Simulation summary

Calculations on cubic Ba26TmO26N [Fm-3m, no. 225] with DFT (PBEsol) (remark: 4f moments left out) yield a net magnetization of 0.00 Bohr magnetons per atom. Calculations on GaAs2O6 [P63] with DFT (r2SCAN) yield a net magnetization of 0.00 Bohr magnetons per atom. With r2SCAN+rVV10, we obtain for rhombohedral Cs2Cu4Te9 [R3, no. 146] a net magnetization of 0.00 Bohr magnetons per atom. Calculations on hexagonal Ti2SnB2 [P-6m2, no. 187] with DFT (r2SCAN) yield a net magnetization of 0.00 Bohr magnetons per atom. Calculations on Cs4ZnSe3 [P-1] with r2SCAN+rVV10 yield a net magnetization of 0.00 Bohr magnetons per atom. With DFT (r2SCAN), we obtain for hexagonal Mn5Si3B [P-62m, no. 189] a net magnetization of 1.39 Bohr magnetons per atom. With hybrid DFT (HSE06), we obtain for triclinic Na2Sr3(O2)4 [P-1, no. 2] a net magnetization of 0.00 Bohr magnetons per atom. Calculations on orthorhombic AcTe3 [Cmcm, no. 63] with r2SCAN+rVV10 yield a net magnetization of 0.00 Bohr magnetons per atom. Calculations on tetragonal Sc4ZrN5 [I4/mmm, no. 139] with DFT (PBEsol) yield a net magnetization of 0.00 Bohr magnetons per atom. With DFT (r2SCAN), we obtain for Ti17O32 [I-4m2] (remark: the magnetic order is undecided) a net magnetization of 0.00 Bohr magnetons per atom. Calculations on Pb3Ti4O12 [R-3] with DFT (PBEsol) yield a net magnetization of 0.00 Bohr magnetons per atom. Calculations on cubic Li2NiSn [F-43m, no. 216] with r2SCAN+rVV10 yield a net magnetization of 0.00 Bohr magnetons per atom.